{"compound": "SiGe", "space_group": "Ama2", "system": "-2% uniaxial strain along [010]", "observed": "Si0.5Ge0.5 (alloy, amorphous): optical gap 1.45 eV (film, hydrogenated a-Si,Ge:H, about 50 at.% Ge, glow discharge, Tauc plot)", "method": "HSE06@PBE", "remark": "doubtful: the step to a band edge, which was taken from another method's bands, may not hold here", "calculated band gap [eV]": 0.7}
{"compound": "hexagonal zinc selenide", "observed": "band gap 2.8 eV (wurtzite)", "method": "GW (G₀W₀@PBE)", "calculated band gap [eV]": 2.1}